Calculated properties

When a ferroelectric Pca2_1 Hf0.5Zr0.5O2(001) film sandwiched between Mo(110) electrodes under short-circuit conditions (8 cation planes thick, ordered alloy, at -1% biaxial strain, bcc Mo strained to fit the film, abrupt single-domain model, polarization counted from cubic fluorite) is calculated with LDA on r2SCAN+rVV10 geometries (remark: the same calculation in r2SCAN+rVV10 missed its lab check; includes any change in the interface's bonding), the switching-induced shift of the electron injection barrier (P away from minus toward the electrode) is -0.18 eV.